zinc-blende GaP in F-43m, Li on Ga's site, charge -2, atom: P with 3 Ga at 2.31 Å and 1 Li at 2.35 Å, 2.3 Å from the defect / r²SCAN ΔSCF (remark: such values missed their lab check, which had only other elements; one k-point can split like atoms by about 0.3 eV) / binding-energy shift of the P 2p photoemission peak from its position in the defect-free material -1.32 eV / initial-state component of the phosphorus 2p XPS chemical shift, referenced to the defect-free host -1.40 eV / ΔEB(P 2p) due to final-state effects (vs. the pristine host) 0.08 eV